Formula; System; Functional; Remark; Result
(101) face of alpha-cristobalite SiO2 carrying 4.9 hydroxyls per square nanometre as single silanols; Si atom (bonded to 2 H, and to O of the surface) of intact adsorbed SiH2, adsorbed at an areal density of 0.61/nm²; r2SCAN on r2SCAN+rVV10 geometries; at best metastable, as a reacted form is lower; "Bader charge on Si in the ground state 1.44 e; final-state Bader charge of Si, including the core-hole charge 1.22 e; screening electrons gained by the adsorbate with the core hole (Bader count, which overstates charge transfer) 0.34"
(NH2 + H)/Si(100)-(2×1) (one pair per dimer, all NH2 on one side of the row); "surface Si atom (bonded to 4 Si; 2.9 Å below the surface's top heavy atom; one of 8 alike)"; r2SCAN on r2SCAN+rVV10 geometries; -; "Bader charge on Si in the ground state -0.04 e; final-state Bader charge of Si, including the core-hole charge -1.51 e; spread of the Si 2p3/2 initial-state shifts across like atoms (highest minus lowest) 0.18 eV"